Crystal & Space group & System & Method & Remark & Result & experimental value \\
\hline
Mn3IrAl3Sn & P-6m2 & -2.4% biaxial strain in the (0001) plane & PBE & doubtful & DOS near E$_F$ (about ±0.2 eV) 0.668 states/eV per atom; spin polarization P close to the Fermi level -3.54 % & - \\
vanadium(IV) selenide & - & sheet & HSE06 & doubtful & net magnetic moment μ 0.4 μB/atom & - \\
Na2TaNbO6 & P4/mmm & - & SevenNet-l3i5 (machine-learned potential) & without LO-TO splitting & maximum zone-center phonon frequency (no LO-TO splitting) 848 cm^-1 & - \\
ordered RbCl$_{0.5}$Br$_{0.5}$ & P4/mmm & +1.5% biaxial strain in the (001) plane & HSE06@PBE & - & calculated E$_g$ 5.1 eV & - \\
4H diamond (carbon) & - & - & SCC-DFTB (tight binding) & - & C33 1438 GPa; C44 513.6 GPa; Hill-averaged Poisson ratio 0.106; H$_V$ (empirical estimate) 85.75 GPa; longitudinal sound speed in the polycrystalline material 19.08 km s⁻¹; polycrystalline transverse sound velocity 12.67 km s⁻¹ & C (diamond, Fd-3m): Poisson's ratio = 0.07 (298 K), Knoop hardness = 68.65 GPa (natural), longitudinal speed of sound = 18000 m/s, transverse speed of sound = 12.8 km/s \\
Mg2CdPAs & P3m1 & +2.4% biaxial strain in the (0001) plane & SevenNet-l3i5 (machine-learned potential) & - & softest optical mode frequency at q = 0 (negative if unstable) 58.01 cm^-1 & - \\
Ga$_2$AsN & Cm & - & PBEsol & - & a 6.218 Å; unit-cell edge length b 10.68 Å; cell length c 5.832 Å; mass per unit volume 5.872 g/cm3; mean nearest-neighbor separation 2.085 Å; interaxial angle β in the conventional cell 90.08 deg & - \\
Sn2Si4C3Ge3 & Cm & +2.4% biaxial strain in the (010) plane & r2SCAN & - & calculated E$_g$ 0.0 eV & - \\
In$_5$NP$_3$As & Cc & Cc order with 47% unlike pairs & PBE+D3(BJ) & - & volume 24 Å³ per atom & - \\
Ti$_3$Hf$_2$C$_2$N$_3$ & I4/mmm & +2.4% biaxial strain in the (001) plane, other dimensions held & LAK & - & DOS near E$_F$ (about ±0.2 eV) 0.366 states/eV per atom; E$_{strained}$ − E$_{unstrained}$ 22.56 meV per atom; half-trace of the in-plane stress tensor (compression negative) 13.38 GPa & - \\
Cd2Zn5S6Se & R3m & - & SevenNet-l3i5 (machine-learned potential) & - & softest optical mode frequency at q = 0 (negative if unstable) 25.83 cm^-1 & - \\
CoPdSbAs & Pmm2 & - & r2SCAN & - & longest Pd–neighbour distance in the first coordination sphere 2.762 Å & - \\
Zn$_3$SSe$_2$ & I-4m2 & - & r2SCAN & - & calculated smallest valence-to-conduction band gap at the same k-point 2.070 eV & - \\
GeSi$_8$C & Imm2 & +2.25% shear strain between [010] and [100] & LAK & doubtful: the gap is so narrow that the bands may be crossed or inverted & calculated smallest valence-to-conduction band gap at the same k-point 0.143 eV & - \\
Nb3MoS8 & P-6m2 & - & vdW-DF-cx & doubtful & DOS near E$_F$ (about ±0.4 eV) 0.533 states/eV per atom & - \\
MnTaO$_2$Se$_2$ & Cmmm & - & LDA & - & DOS near E$_F$ (about ±0.4 eV) 0.318 states/eV per atom; highest spin magnetic moment among all atomic sites 3.558 μ_B & - \\